DFT results

Crystal; Symmetry; experiment; Functional; Bulk modulus K [GPa]
tetragonal CaNi4SiP2; P4/mmm; -; PET-OMat-S (machine-learned potential); 130
V2CGe; R3m; V2CGe (MAX phase, P63/mmc): bulk modulus 165 GPa; SevenNet-0 (machine-learned potential); 185
rhombohedral Pt3STe5; R3; -; rVV10; 52
A15 V3Pd; -; -; PBEsol; 216
CaSc2Te3; P-3m1; -; SevenNet-l3i5 (machine-learned potential); 52
Mg4SnS3Se2; Imm2; -; PET-OMAD-S (machine-learned potential); 65
tetragonal BaMgIn3; I4mm; -; PET-OMAD-S (machine-learned potential); 35
TiNiIn5; P4/mmm; -; PBEsol; 85
monoclinic Y2Cu2Te3S; Cm; -; PBEsol; 63
triclinic CuHg2As2O8; P-1; -; PBEsol; 37
orthorhombic Ti2Ir2Rh3Pt; Fmmm; -; PBEsol; 285
rhombohedral Pb3Si4; R-3m; -; PET-MAD-S 1.6 (machine-learned potential); 54
orthorhombic Mo2Ru3Ag3; Amm2; -; MACE-MPA-0 (machine-learned potential); 153
tetragonal HfCo2B2; I4/mmm; -; HSE06; 260
cubic Cu7Ga; Fm-3m; -; PBEsol; 160
hexagonal Ti3Pt2NiGa3; P-62m; -; PBEsol; 163
In3Ga3AlAs7; R3m; -; SevenNet-l3i5 (machine-learned potential); 54
ZrAuAg2; I4/mmm; -; PET-OMat-S (machine-learned potential); 117
tetragonal Cs4KCuO2Se; P4/mmm; -; MACE-MPA-0+D3(BJ) (machine-learned potential); 24
monoclinic Ti4RuIrSi4; C2/m; -; HISS; 208
triclinic Al2Si2S3O3; P1; -; SevenNet-0 (machine-learned potential); 66
tetragonal SnGeTe; P4/nmm; -; MACE-MPA-0 (machine-learned potential); 25
BaCaCdP2; Cmc21; -; PBEsol; 50
orthorhombic In4AuSbAs4; Imm2; -; PBEsol; 55